DFT results

According to PBEsol on HSE06 geometries, an interstitial hydrogen atom (H_i) in cubic Y2O3 (charge 0, spin 1/2, about C3 symmetry, nucleus: Y with 6 O at 2.25 to 2.32 Å, 4.14 Å from the atom with the most spin, mean of 3 alike) (remark: this charge is never the stable one; the isotropic part lacks core polarization) has an isotropic HFCC of ⁸⁹Y of -0.30 MHz and a ⁸⁹Y uniaxial hyperfine constant (A∥ − a_iso)/2 of -0.22 MHz.